Simulation summary

Formula; System; Method; Remark; Result
reaction MoH(cyclo[CCHCHCHCH])(CO)3* → MoH(CO)3* + cyclo[CCHCHCHCH]* on Mo(110); -; harmonic transition-state theory on rev-vdW-DF2; "this method missed its lab check on barriers; the barrier may be far too high, as the path may not begin at the reactant's lowest pose"; "log10(k_1/s⁻¹), forward step, T = 200 °C 5.4; log10(k_1/s⁻¹), forward step, T = 300 °C 6.7; log10(k_1/s⁻¹), forward step, T = 400 °C 7.7; lg(k_rev/s⁻¹) at 300 °C, site-normalised, unit coverages 3.2"
CH3CH(CH3)CH(CH3)CH3* → CH3CH(CH3)C(CH3)CH3* + H* on Ru(10-15); -; harmonic transition-state theory on RPBE//rev-vdW-DF2; the reactant is unbound in this method, so this means little; "log10(k_1/s⁻¹), forward step, T = 200 °C 5.3; log10(k_1/s⁻¹), forward step, T = 300 °C 6.5; log10(k_1/s⁻¹), forward step, T = 400 °C 7.4"
MoO2(NH2)Cl* → MoO2(HCl)(NH)* on the Mo/N-terminated β-Mo2N(001) surface; -; harmonic transition-state theory on r2SCAN+rVV10//rev-vdW-DF2; "the same calculation in rev-vdW-DF2 missed its lab check on barriers; the program warned about an electronic state; probably too high; no saddle, and the path may rise further"; "log10(k_1/s⁻¹), forward step, T = 200 °C -14.2; log10(k_1/s⁻¹), forward step, T = 300 °C -9.0; log10(k_1/s⁻¹), forward step, T = 400 °C -5.4; log10 of the reverse rate constant in s⁻¹ at 300 °C 13.1"
reaction Al(CH3CH(CH2)CH3)(Cp)* → Al(CH3CH(CH2)CH3)* + (Cp)* on Al-terminated Al3Ta(110); -; harmonic transition-state theory on RPBE//rev-vdW-DF2; -; "log10(k_1/s⁻¹), forward step, T = 200 °C 7.2; log10(k_1/s⁻¹), forward step, T = 300 °C 8.2; log10(k_1/s⁻¹), forward step, T = 400 °C 8.9; lg(k_rev/s⁻¹) at 300 °C, site-normalised, unit coverages 6.2"
the reaction RhCp(CO)2* + O* → Rh(cyclo[CCHCHCHCH])(CO)2* + OH* on Rh(111) precovered with 10.2 O per nm²; 1.57 nm² cell; harmonic transition-state theory on r2SCAN+rVV10//rev-vdW-DF2; "the same calculation in rev-vdW-DF2 missed its lab check on clean surfaces' barriers; the slab's lower magnetic state isn't used; may be too fast, as any rise to the separated fragments isn't counted"; "200 °C forward rate constant per site at unit coverages, log10(k/s⁻¹) -5.3; 300 °C forward rate constant per site at unit coverages, log10(k/s⁻¹) -2.1; 400 °C forward rate constant per site at unit coverages, log10(k/s⁻¹) 0.1"
the reaction CHCC(C)CHCHC* + O* → CCHCHC(C)CC* + OH* on Ir(211); -; harmonic transition-state theory on RPBE//rev-vdW-DF2; -; "200 °C forward rate constant per site at unit coverages, log10(k/s⁻¹) -7.4; 300 °C forward rate constant per site at unit coverages, log10(k/s⁻¹) -3.8; 400 °C forward rate constant per site at unit coverages, log10(k/s⁻¹) -1.3; lg(k_rev/s⁻¹) at 300 °C, site-normalised, unit coverages -0.7"
*SiBrI3 → *SiBrI2 + *I on C54-TiSi2(111) (Si-terminated); -; harmonic transition-state theory on RPBE//rev-vdW-DF2; the reactant is unbound in this method, so this means little; "log10(k_1/s⁻¹), forward step, T = 200 °C 10.1; log10(k_1/s⁻¹), forward step, T = 300 °C 10.6; log10(k_1/s⁻¹), forward step, T = 400 °C 10.9"
the reaction CH3C(CH)(CH3)NH2* → CH3C(C)(CH3)NH2* + H* on Ni(111); -; harmonic transition-state theory on r2SCAN+rVV10//rev-vdW-DF2; the same calculation in rev-vdW-DF2 missed its lab check on barriers; "log10(k_1/s⁻¹), forward step, T = 200 °C 9.1; log10(k_1/s⁻¹), forward step, T = 300 °C 9.8; log10(k_1/s⁻¹), forward step, T = 400 °C 10.3; lg(k_rev/s⁻¹) at 300 °C, site-normalised, unit coverages 7.8"
RhCl(CO)2* dissociation to Rh(CO)2* + Cl* on Si-terminated RhSi(011), a MnP-type structure indexed with b < a < c; -; harmonic transition-state theory on optB88-vdW//rev-vdW-DF2; "the same calculation in rev-vdW-DF2 missed its lab check on barriers; it probably has a faster way to split"; "log10(k_1/s⁻¹), forward step, T = 200 °C 12.0; log10(k_1/s⁻¹), forward step, T = 300 °C 12.2; log10(k_1/s⁻¹), forward step, T = 400 °C 12.3; lg(k_rev/s⁻¹) at 300 °C, site-normalised, unit coverages 5.0; log10 of the reaction probability per gas-surface collision at 300 °C 0.0"
surface reaction Al(CH3)3Cl(ads) + CoCl(ads) → Al(CH3)2Cl(ads) + Co(CH3)Cl(ads) on Al/Co-terminated CoAl(110); -; harmonic transition-state theory on rev-vdW-DF2; "this method missed its lab check on barriers; the program warned about an electronic state; the path may rise further; only an estimate, as no saddle converged"; "200 °C forward rate constant per site at unit coverages, log10(k/s⁻¹) 4.0; 300 °C forward rate constant per site at unit coverages, log10(k/s⁻¹) 5.4; 400 °C forward rate constant per site at unit coverages, log10(k/s⁻¹) 6.4; lg(k_rev/s⁻¹) at 300 °C, site-normalised, unit coverages 1.8"
CHCOH* → CHCO* + H* on Co(0001); -; harmonic transition-state theory on optB88-vdW//rev-vdW-DF2; the same calculation in rev-vdW-DF2 missed its lab check on barriers; "log10(k_1/s⁻¹), forward step, T = 200 °C 4.6; log10(k_1/s⁻¹), forward step, T = 300 °C 6.1; log10(k_1/s⁻¹), forward step, T = 400 °C 7.2; lg(k_rev/s⁻¹) at 300 °C, site-normalised, unit coverages 2.7; log10 of the reaction probability per gas-surface collision at 300 °C 0.0"